{"formula": "K1 P1 Zn1", "sg": "P63/mmc, hexagonal", "case": "gap: HSE06, wavelength: 589, thickness: 500", "xc": "r2SCAN", "calculated Kane energy at the minimum direct band gap [eV]": 4.77}
{"formula": "Ca4 O5 Sr1", "sg": "C2/m, monoclinic", "xc": "GW (G0W0 from r2SCAN)", "calculated Eg [eV]": 6.3}
{"formula": "La2 Si1", "sg": "I4/mcm, tetragonal", "xc": "PBE", "magnetic moment [μB per atom]": 0.3}
{"formula": "GaAs:Zn ([Zn] = 10^18.24 cm⁻³, growth temperature 900 °C, anion share 0.53)", "xc": "Our DFT code (r2SCAN)", "log₁₀ of the hole density in cm⁻³": 18.22, "log₁₀(compensating charge density/cm⁻³)": 12.93, "chemical potential excess over saturation [eV]": -1.20}
{"formula": "(P, S)-codoped ZnTe (10^17.5 and 10^17.5 cm⁻³, respectively) grown at 700 °C and an anion share of 0.2", "xc": "VASP (PBEsol)", "log₁₀ of the hole density in cm⁻³": 17.65, "acceptor ionisation energy [eV]": 0.0447, "chemical potential excess over saturation [eV]": -0.542}
{"formula": "cubic copper diselenide", "experiment": "CuSe2 (phase not stated): formation enthalpy -10.3 kcal/mol (298 K)", "xc": "r2SCAN", "formation enthalpy [eV atom⁻¹]": -0.1}
{"formula": "bismuth triiodide (BiI3)", "sg": "P-31m, trigonal", "experiment": "BiI3 (rhombohedral, R-3): band gap 1.78 eV (indirect)", "xc": "HSE06+D3", "calculated Eg [eV]": 2.8}
{"formula": "Th2Al2C3", "sg": "Pnnm", "xc": "r2SCAN+rVV10", "cell volume per atom [Å³ per atom]": 16}
{"formula": "4H-SiC sample with 10^20.15 boron impurity atoms per cubic centimeter, grown at an anion share of 1 and a temperature of 1600 °C", "xc": "VASP (PBEsol with hybrid band edges)", "log₁₀ of the hole density in cm⁻³": 14.78, "chemical potential excess over saturation [eV]": 0.782}
{"formula": "Be1 Rb2 S2", "sg": "Ibam, orthorhombic", "xc": "HSE06", "calculated Eg [eV]": 4.1}
{"formula": "Al3 Ni1 Pd2", "sg": "Cmmm, orthorhombic", "xc": "r2SCAN", "formation enthalpy [eV atom⁻¹]": -0.8}
{"formula": "Be2 I1 Sc2", "sg": "P-6m2, hexagonal", "xc": "PBE", "magnetic moment [μB per atom]": 0.0}
{"formula": "lead chromate (PbCrO4)", "sg": "I41/a, tetragonal", "experiment": "PbCrO4 (P21/c): band gap 2.3 eV", "xc": "HSE06", "calculated direct band gap [eV]": 2.65}
{"formula": "Hf4 Na1 Pd2 Tc3", "sg": "P4/mmm, tetragonal", "xc": "r2SCAN", "formation enthalpy [eV atom⁻¹]": -0.5}
{"formula": "Cs2BeSiO4", "sg": "F-43m", "xc": "DD-r2SCANH with spin-orbit coupling", "DD-r²SCANH direct–fundamental gap difference Eg,dir − Eg [eV]": 0.31}
{"formula": "Pd2 Sb1 Tm5", "sg": "I4/mcm, tetragonal", "xc": "r2SCAN", "remark": "4f moments left out", "magnetic moment [μB per atom]": 0.0}